Task: estimate the HSE06+D3 result for an atomically thin sheet of Sb2STe2 in P2/m, monoclinic (1L nanosheet).
Answer: avg. NN distance rNN 2.792 Å, distance between the outermost atomic planes 7.606 Å, unit-cell parameter a 4.121 Å and cell length b 7.104 Å

Task: estimate the DFT-PBEsol result for the (11-20) facet of CeAgGe in P63mc, hexagonal (film thickness 4.5 Å).
Answer: avg. NN distance rNN 2.798 Å, height difference between the highest and lowest nuclei in the film 2.672 Å and minimum interatomic distance 2.682 Å

Task: estimate the DFT-r2SCAN result for the (11-20) facet of CuPt-ordered InGaSb2 (film thickness 6.7 Å).
Answer: avg. NN distance rNN 2.701 Å, height difference between the highest and lowest nuclei in the film 5.186 Å and minimum interatomic distance 2.642 Å

Q: What does DFT-r2SCAN give for the (101) surface of Zr2Ir in I4/mcm (8.5 Å film)?
A: The avg. NN distance rNN is 2.664 Å, the height difference between the highest and lowest nuclei in the film is 7.018 Å and the minimum interatomic distance is 2.634 Å.

Task: estimate the DFT-r2SCAN result for the (001) facet of La4RhIn in C2/c, monoclinic (film thickness 5.6 Å).
Answer: avg. NN distance rNN 2.790 Å, height difference between the highest and lowest nuclei in the film 4.171 Å and minimum interatomic distance 2.535 Å

Q: What does DFT-r2SCAN give for the (100) surface of SnAs in I4mm (5.9 Å film)?
A: The avg. NN distance rNN is 2.672 Å, the height difference between the highest and lowest nuclei in the film is 3.779 Å and the minimum interatomic distance is 2.656 Å.

Q: What does DFT-r2SCAN give for the (110) facet of MgYPt2 in Fm-3m, cubic (film thickness 9.4 Å)?
A: The avg. NN distance rNN is 2.779 Å, the height difference between the highest and lowest nuclei in the film is 7.470 Å and the minimum interatomic distance is 2.738 Å.

Task: estimate the DFT-r2SCAN result for the (110) facet of La3Ru2Cu4 in C2/m, monoclinic (film thickness 7.8 Å).
Answer: avg. NN distance rNN 2.427 Å, height difference between the highest and lowest nuclei in the film 6.493 Å and minimum interatomic distance 2.268 Å

Q: What does DFT-r2SCAN give for the (100) surface of BaScAu in P4/nmm (9.6 Å film)?
A: The avg. NN distance rNN is 2.876 Å, the height difference between the highest and lowest nuclei in the film is 7.765 Å and the minimum interatomic distance is 2.653 Å.

Task: estimate the DFT-r2SCAN result for the (110) facet of TaNb4Ru5 in P4/m, tetragonal (film thickness 10.1 Å).
Answer: avg. NN distance rNN 2.592 Å, height difference between the highest and lowest nuclei in the film 8.662 Å and minimum interatomic distance 2.534 Å

Q: What does DFT-r2SCAN give for the (11-20) surface of KRhSe2 in R3m (9.6 Å film)?
A: The avg. NN distance rNN is 2.621 Å, the height difference between the highest and lowest nuclei in the film is 8.843 Å and the minimum interatomic distance is 2.363 Å.

Q: What does DFT-r2SCAN give for the (010) facet of scrutinyite (PbO2) (film thickness 11.9 Å)?
A: The avg. NN distance rNN is 2.117 Å, the height difference between the highest and lowest nuclei in the film is 10.83 Å and the minimum interatomic distance is 2.086 Å.

Task: estimate the DFT-r2SCAN result for the (11-20) facet of SrIn5 in P6/mmm, hexagonal (film thickness 10.3 Å).
Answer: avg. NN distance rNN 3.114 Å, height difference between the highest and lowest nuclei in the film 7.778 Å and minimum interatomic distance 2.911 Å

Q: What does DFT-PBEsol give for a film, in (001) orientation, of V2W5 (film thickness ~14 Å, {310}-oriented with respect to the parent cubic axes, Ta in place of the outermost W)?
A: The avg. NN distance rNN is 2.642 Å, the distance between the outermost atomic planes is 12.62 Å and the distance from a substituted site to the nearest host atom in the film is 2.594 Å.

Q: What does DFT-r2SCAN give for the (110) facet of Zr2MoCu in P4/mmm, tetragonal (film thickness 7.1 Å)?
A: The avg. NN distance rNN is 2.777 Å, the height difference between the highest and lowest nuclei in the film is 4.677 Å and the minimum interatomic distance is 2.743 Å.

Q: What does DFT-r2SCAN give for the (110) facet of half-Heusler ZrRuSb (film thickness 15.5 Å)?
A: The avg. NN distance rNN is 2.653 Å, the height difference between the highest and lowest nuclei in the film is 13.41 Å and the minimum interatomic distance is 2.528 Å.

Task: estimate the DFT-r2SCAN result for the (10-10) facet of FePt5 in P-62m, hexagonal (film thickness 8.2 Å).
Answer: avg. NN distance rNN 2.642 Å, height difference between the highest and lowest nuclei in the film 6.724 Å and minimum interatomic distance 2.616 Å

Q: What does DFT-PBEsol give for the (10-10) facet of Sc2Mn3Ge in P63/mmc, hexagonal (film thickness 4.2 Å)?
A: The avg. NN distance rNN is 2.392 Å, the height difference between the highest and lowest nuclei in the film is 3.437 Å and the minimum interatomic distance is 2.088 Å.

Task: estimate the DFT-r2SCAN result for the (11-20) facet of BaAgF6 in R-3m, rhombohedral (film thickness 3.8 Å).
Answer: avg. NN distance rNN 2.075 Å, height difference between the highest and lowest nuclei in the film 2.631 Å and minimum interatomic distance 1.933 Å

Task: estimate the DFT-PBEsol result for the (100) facet of Na2CdSnS4 in I-4, tetragonal (film thickness 12.9 Å).
Answer: avg. NN distance rNN 2.492 Å, height difference between the highest and lowest nuclei in the film 12.49 Å and minimum interatomic distance 2.341 Å

Q: What does DFT-PBEsol give for the (100) facet of Sc2SnO2 in I4/mmm, tetragonal (film thickness 7.1 Å)?
A: The avg. NN distance rNN is 2.167 Å, the height difference between the highest and lowest nuclei in the film is 5.686 Å and the minimum interatomic distance is 1.930 Å.

Q: What does DFT-r2SCAN give for the (100) facet of SrAuIn in Pnma, orthorhombic (film thickness 15.3 Å)?
A: The avg. NN distance rNN is 2.952 Å, the height difference between the highest and lowest nuclei in the film is 14.50 Å and the minimum interatomic distance is 2.709 Å.

Q: What does DFT-HSE06 give for the (11-20) facet of InAl3PAs3 in R3m, rhombohedral (film thickness 8.1 Å)?
A: The avg. NN distance rNN is 2.421 Å, the height difference between the highest and lowest nuclei in the film is 6.739 Å and the minimum interatomic distance is 2.325 Å.

Q: What does DFT-PBEsol give for a (110) film of Mg4AgIn5 (about 9 Å thick, with Ga for the outermost In)?
A: The avg. NN distance rNN is 2.962 Å and the distance between the outermost atomic planes is 6.941 Å.